Within DFT (r2SCAN), trigonal InAl2N2As (No. 156) is found to have a theoretical density of 4.747 g/cm³, a nearest-neighbor distance averaged over all atoms of 2.065 Å, a lattice parameter along the a axis of 3.515 Å, a c-axis lattice parameter of 8.884 Å and an average As-site bond length (4 nearest neighbors) of 2.354 Å.
Within DFT (r2SCAN), tetragonal V2CrCu (No. 123) is found to have a single-crystal elastic constant C13 of 180.2 GPa, a single-crystal elastic constant C33 of 281.7 GPa, a single-crystal elastic constant C44 of 94.18 GPa, a Poisson's ratio from the Hill-averaged bulk and shear moduli of 0.345, a polycrystalline longitudinal sound velocity of 6.496 km/s and a speed of sound (shear waves, polycrystal) of 3.157 km/s.
trigonal Ta2IrO6 (No. 164) was studied in rMS-RPBEl, where its atomic volume equals 10.6 Å³/atom.
Within DFT (PBEsol), A-type Y2O3 (No. 164) is found to have a hole effective mass (harmonic mean over directions) of 0.869 m_0.
Within PET-OMat-S (machine-learned potential), rhombohedral PdPt3GeSi3 (No. 160) is found to have a lowest zone-center optical phonon frequency (negative if imaginary) of -57.55 cm^-1.
CaLu2ZrO6 (R3) was studied in hybrid DFT (HSE06), where its formation energy from the elements equals -3.56 eV atom⁻¹.
orthorhombic Ge2SnSSe2 (No. 44) was studied in DFT (PBEsol) (remark: doubtful: it relaxed to a cell whose proportions differ from the given one's by over 8%; without LO-TO splitting), where its highest Γ-point phonon frequency equals 207 cm^-1.
Within SevenNet-l3i5 (machine-learned potential), tetragonal Mg2Zr2NiPdIn2 (No. 115) (remark: without LO-TO splitting) is found to have a highest Γ-point phonon frequency of 241 cm^-1.
Within PET-MAD-S 1.6 (machine-learned potential), trigonal ScTiHfN (No. 164) is found to have an atomic volume of 16.0 Å³/atom.
C2H7NS (Cc) was studied in rVV10, where its me* equals 1.09 m_0.
Within DFT (PBEsol), Nb2Fe3Mo (R-3m) is found to have a N(E) within ~0.2 eV of EF of 1.286 states/eV per atom, a polycrystalline shear modulus in the Voigt-Reuss-Hill approximation of 104.1 GPa, a modulus of elasticity (Hill average) of 275.2 GPa, a single-crystal elastic constant C11 of 411.2 GPa, a single-crystal elastic constant C12 of 164.3 GPa and a single-crystal elastic constant C13 of 186.8 GPa.
hexagonal SrHOF (No. 186) (+4.5% shear strain between [1-100] and [11-20]) was studied in WC (remark: doubtful), where its hole effective mass (harmonic mean over directions) equals 4.436 m_0.
orthorhombic Mn3B (No. 62) was studied in SCAN (remark: doubtful: it includes the strain energy of another functional's geometry), where its formation energy from the elements equals -0.05 eV atom⁻¹.
Within DFT (r2SCAN), tetragonal Ni5Ag4 (No. 139) is found to have a theoretical density of 9.862 g/cm³, a nearest-neighbor distance averaged over all atoms of 2.505 Å, a lattice parameter along the a axis of 7.995 Å, a c-axis lattice parameter of 3.819 Å and an average Ni-site bond length (12 nearest neighbors) of 2.645 Å.
Within MN12-SX, triclinic LiYI4 (No. 2) is found to have a theoretical band gap of 3.41 eV.
monoclinic K2OsO2F4 (No. 12) was studied in DFT (r2SCAN) (remark: doubtful: two programs disagree under PBEsol), where its formation energy from the elements equals -2.21 eV atom⁻¹.